monoclinic CuAlP2S6 [P2_1] by r2SCAN+rVV10 => net magnetic moment μ 0.00 μ_B/atom
orthorhombic Ir2Zn2B [Cmcm] by r2SCAN meta-GGA => net magnetic moment μ 0.00 μ_B/atom
tetragonal RhPdPb4 [I422] by r2SCAN+rVV10 => net magnetic moment μ 0.00 μ_B/atom
orthorhombic LaPt2Al [Pnma] by r2SCAN meta-GGA => net magnetic moment μ 0.00 μ_B/atom
monoclinic Zn2Ge2AsP3 [C2] by HSE06 hybrid DFT => net magnetic moment μ 0.00 μ_B/atom
tetragonal Zr4IrCu [I422] by r2SCAN meta-GGA => net magnetic moment μ 0.00 μ_B/atom
orthorhombic NaAu2Si [Pnma] by r2SCAN meta-GGA => net magnetic moment μ 0.00 μ_B/atom
triclinic Ag2AuBr6 [P-1] by r2SCAN meta-GGA => net magnetic moment μ 0.00 μ_B/atom
PtSbI [Pmmn] by r2SCAN+rVV10 => net magnetic moment μ 0.00 μ_B/atom
hexagonal LuFe6Sn6 [P6/mmm] by r2SCAN meta-GGA => net magnetic moment μ 0.00 μ_B/atom
monoclinic Ag2TeS3 [Cc] by r2SCAN meta-GGA => net magnetic moment μ 0.00 μ_B/atom
LuNi4As2 [P42/mnm] by r2SCAN meta-GGA => net magnetic moment μ 0.00 μ_B/atom
P4O9 [R-3c] by r2SCAN+rVV10 => net magnetic moment μ 0.00 μ_B/atom
rhombohedral SrNi4As2 [R-3m] by r2SCAN+rVV10 => net magnetic moment μ 0.00 μ_B/atom
monoclinic SnGeTe2 [Pm] by r2SCANh => net magnetic moment μ 0.00 μ_B/atom
α-EuB2O4 by r2SCAN meta-GGA (remark: the magnetic order is undecided) => net magnetic moment μ 1.00 μ_B/atom
monoclinic Mg15SnTe8S8 [C2] by HSEsol => net magnetic moment μ 0.00 μ_B/atom
rhombohedral CsAsF6 [R-3] by r2SCAN+rVV10 => net magnetic moment μ 0.00 μ_B/atom
cubic TiW3 [Fm-3m] by r2SCAN meta-GGA => net magnetic moment μ 0.00 μ_B/atom
orthorhombic V4C3 [Cmmm] by r2SCAN meta-GGA => net magnetic moment μ 0.00 μ_B/atom
monoclinic NaCdSbS3 [C2/c] by r2SCAN meta-GGA => net magnetic moment μ 0.00 μ_B/atom
Bi-II by r2SCAN+rVV10 => net magnetic moment μ 0.00 μ_B/atom
triclinic Hg8Zn3NiTe12 [P1] by r2SCAN+rVV10 => net magnetic moment μ 0.00 μ_B/atom
trigonal Li9AgCd2 [P-3m1] by DFT (PBEsol) => net magnetic moment μ 0.00 μ_B/atom
triclinic NaBi5O8 [P-1] by r2SCAN meta-GGA => net magnetic moment μ 0.00 μ_B/atom
ST12 Ge by r2SCAN meta-GGA => net magnetic moment μ 0.00 μ_B/atom
Mg2ZnWO6 [R3] by HSE06 hybrid DFT => net magnetic moment μ 0.00 μ_B/atom
orthorhombic La3Mg2Pd3In [Ama2] by r2SCAN meta-GGA => net magnetic moment μ 0.00 μ_B/atom
Ruddlesden–Popper Ba3Zr2O7 by HSE06 hybrid DFT => net magnetic moment μ 0.00 μ_B/atom
Na2CO3 [P63/mmc] by r2SCAN meta-GGA => net magnetic moment μ 0.00 μ_B/atom
monoclinic Lu2GeO5 [C2/c] by r2SCAN meta-GGA => net magnetic moment μ 0.00 μ_B/atom
chalcopyrite CuGaTe2 by HSE06+D3 => net magnetic moment μ 0.00 μ_B/atom